Simulation summary

NbW₃C₄ [Imm2]
functional: PET-OMat-S (machine-learned potential)
remark: without LO-TO splitting
ω_max(Γ): 752 cm⁻¹

GeCSi6 [Pm]
functional: r2SCAN
electronic density of states near the Fermi level (within about 0.4 eV): 0.073 states/eV per atom

CoAuAgGa(110) slab [P4mm], film thickness 6.1 Å
functional: PBEsol
calculated band gap: 0.0 eV

HfTiCl₈ [P2]
functional: HSE06+D3(BJ)-ATM
calculated largest spacing between adjacent energy levels near the Fermi level: 3.661 eV
calculated E_gap (HOMO-LUMO): 3.661 eV

Cu₄Cd₂Sn₂Te₇S [Cm]
functional: PET-OMAD-S (machine-learned potential)
GH: 17.57 GPa
E_Hill: 47.20 GPa
maximum zone-centre phonon frequency ω_max of the modelled cell: 279.2 cm⁻¹
alloy formation enthalpy from the I4̄2m parent compounds Cu₂CdSnTe₄ and Cu₂CdSnS₄: 11.35 meV/atom
ν (Hill average): 0.343
longitudinal wave velocity of the polycrystalline aggregate: 3.495 km s⁻¹

WMo3S4Se4 [P3m1], neutral Mo vacancy (next to 6 Se), 36-atom cell, from the pure elements
functional: PBEsol
remark: doubtful: it includes the strain energy of another functional's geometry
ΔEf: 5.0 eV

Pb₆SSe₃Te₂ [P3m1], neutral missing S atom (v_S), 48 atoms per supercell, pure elements as reference
functional: SevenNet-0 (machine-learned potential)
ΔEf: 1.3 eV

Al4Sb3As [P-43m]
functional: PET-MAD-S 1.6 (machine-learned potential)
average volume per atom: 28 Å3/atom

Ba₃ZrSn₂O₉ [P4/mmm], neutral Zr-on-Sn antisite (Zr_Sn), 30 atoms per supercell, pure elements as reference
functional: PBEsol
ΔEf: -5.6 eV

FeW₇Ni₂ [Amm2]
functional: WC
remark: doubtful: it includes the strain energy of another functional's geometry
alloy formation enthalpy from the Fmmm parent compounds Fe₄Ni and W₄Ni: 60.78 meV/atom

Janus SnSSe [P3m1], isolated sheet, 3-layer stack
functional: HSE06@PBE
calculated smallest direct gap: 1.685 eV

ZnHfO3 [R3c], (11-20) surface, 5.3 Å film
functional: PET-OMat-S (machine-learned potential)
γ_surf: 1.2 J m-2

SrNi₂As₂, thin (101)-oriented layer, film thickness ~8 Å, plane indexed on the ordered lattice, Ge replacing the outermost As atoms
functional: PW91
electronic density of states near the Fermi level (within about 0.2 eV): 0.486 states/eV per atom

magnesium metasilicate (MgSiO₃), thin (100)-oriented layer, film thickness ~10 Å, plane indexed on the ordered lattice, Ti replacing the outermost Si atoms
functional: vdW-DF2
IP: 7.0 eV

In₄SbAsP₂ [P4̄2m]
functional: PET-OMAD-S (machine-learned potential)
B0: 54 GPa

HfZrTiN₃(010) slab [Imm2], film thickness 6.7 Å
functional: PBE
workfunction: 2.4 eV